Simulation summary

We ran Boltzmann equation in the hybrid HSE06, with Cr's mass set to 27 on Cr₂SiO₅ (space group P1̄, No. 2) (temperature: 600, mass of: Cr, mass: 27.0) (remark: without scattering by spins) and found that its direction-averaged lattice thermal conductivity κ_lat at 600 K from the HSE06 phonon BTE with one element's atomic mass altered is 16.45 W m⁻¹ K⁻¹, its largest principal value of the HSE06 BTE lattice thermal conductivity tensor at 600 K after mass substitution on one element is 18.53 W m⁻¹ K⁻¹, its smallest principal value of the HSE06 BTE lattice thermal conductivity tensor at 600 K with the mass of one element artificially altered is 15.16 W m⁻¹ K⁻¹, its lattice thermal conductivity anisotropy ratio κ_max/κ_min at 600 K (BTE, HSE06, one element's mass changed) is 1.22, its isotopically pure κ_lat at 600 K (orientational average, phonon BTE, HSE06, mass substitution on one element) is 16.50 W m⁻¹ K⁻¹ and its a-axis lattice thermal conductivity at 600 K (BTE, HSE06, atomic mass of one element modified) is 15.16 W m⁻¹ K⁻¹.